DFT results

When Nb2MoCo (space group Fm-3m) is calculated with LDA, the total magnetic moment per atom is 0.2 μB per atom.
When MnPdNiGa (space group #119) is calculated with r²SCAN+SOC, the total magnetic moment per atom is 1.1 μB per atom.
When the (100) surface of Fe2Pt3 (space group Fdd2) (6.9 Å film) is calculated with r2SCAN, the total magnetic moment per atom is 1.6 μB per atom.
When the (110) VMnAl₂ surface (space group #216) (8.3 Å slab) is calculated with PBEsol (remark: doubtful), the total magnetic moment per atom is 0.2 μB per atom.
When the (11-20) surface of CrZrCN (space group R3m) (4.7 Å film) is calculated with LDA (remark: not the ground state), the total magnetic moment per atom is 0.2 μB per atom.
When Fe₅Pt₄ (space group #139) is calculated with PBEsol, the total magnetic moment per atom is 1.7 μB per atom.
When the (112̄0) NaTmS₂ surface (space group #166) (3.9 Å slab) is calculated with PBEsol, the total magnetic moment per atom is 0.5 μB per atom.
When the (110) surface of GdCu (space group Pm-3m) (7.3 Å film) is calculated with r2SCAN, the total magnetic moment per atom is 3.8 μB per atom.
We ran r²SCAN+rVV10 on the (11-20) surface of Fe2CoNi (space group R3m) (6.2 Å film) and found that its total magnetic moment per atom is 2.1 μB per atom.
When a 2D sheet of manganese disulphide (space group #164) (2-layer slab) is calculated with LDA, the total magnetic moment per atom is 0.8 μB per atom.
We ran HSE12s on the (001) FePt₂ surface (space group #139) (17.0 Å slab) and found that its total magnetic moment per atom is 1.3 μB per atom.
We ran HSE06 on the (100) Co₂Pt₂Ni₃ surface (space group #12) (12.0 Å slab) (remark: doubtful: the cells may be in different spin or electronic states, so their differences needn't come from the stated change) and found that its total magnetic moment per atom is 1.1 μB per atom.
When MnW₂B₄ (space group #71) is calculated with PBEsol, the total magnetic moment per atom is 0.2 μB per atom.
We ran LDA (VWN) on CoPd₂Pt₂Ni₄ (space group #44) and found that its total magnetic moment per atom is 0.7 μB per atom.
We ran HSE06 on the (111) Mn₂Rh₆B surface (space group #225) (8.9 Å slab) and found that its total magnetic moment per atom is 1.2 μB per atom.
We ran HSE06 on the (010) MnFe₄Ni surface (space group #38) (8.5 Å slab) and found that its total magnetic moment per atom is 2.8 μB per atom.
We ran EV93 on Ta₂NbCoWMo₄ (space group #8) and found that its total magnetic moment per atom is 0.2 μB per atom.
We ran HSE06 on WCoGe (space group #189) and found that its total magnetic moment per atom is 0.5 μB per atom.
When CrRuIrGa (space group #216) is calculated with HSE06 (remark: not the ground state), the total magnetic moment per atom is 0.5 μB per atom.
When PuOI (space group #129) is calculated with rev-vdW-DF2, the total magnetic moment per atom is 1.7 μB per atom.
When VSn₃SSe₇ (space group #8) is calculated with LDA, the total magnetic moment per atom is 0.0 μB per atom.
We ran rSCAN on manganese aluminum (space group #221) and found that its total magnetic moment per atom is 1.6 μB per atom.
We ran HSE06 on the (100) surface of Fe10Si (space group C2/m) (5.0 Å film) and found that its total magnetic moment per atom is 2.8 μB per atom.
When the (0001) Cr₃Fe surface (space group #166) (5.6 Å slab) is calculated with PBEsol (remark: doubtful), the total magnetic moment per atom is 0.5 μB per atom.
When the (11-20) surface of CoAg2Cu3 (space group P-3m1) (8.0 Å film) is calculated with HSE12s (remark: doubtful: the cells may be in different spin or electronic states, so their differences needn't come from the stated change), the total magnetic moment per atom is 0.4 μB per atom.
We ran r²SCAN+rVV10 on the (101̄1) SrMn₂F₆ surface (space group #162) (10.5 Å slab) and found that its total magnetic moment per atom is 1.1 μB per atom.
We ran vdW-DF-C09 on the (001) Fe₄Pt₃Pd₂ surface (space group #12) (23.0 Å slab) and found that its total magnetic moment per atom is 1.6 μB per atom.
We ran PBEsol+U on the (112̄0) TlCrOsO₆ surface (space group #149) (10.2 Å slab) and found that its total magnetic moment per atom is 0.2 μB per atom.
We ran HSE06 on the (101̄0) MnFeAs surface (space group #189) (21.4 Å slab) and found that its total magnetic moment per atom is 2.0 μB per atom.
We ran r2SCAN on the (001) CrRu₂ surface (space group #12) (12.0 Å slab) (remark: doubtful) and found that its total magnetic moment per atom is 0.5 μB per atom.
We ran AM05 on LaUW₂B₈ (space group #38) and found that its total magnetic moment per atom is 0.0 μB per atom.
We ran optB88-vdW on the (110) surface of Fe3Al2B2 (space group Cmmm) (5.7 Å film) and found that its total magnetic moment per atom is 0.5 μB per atom.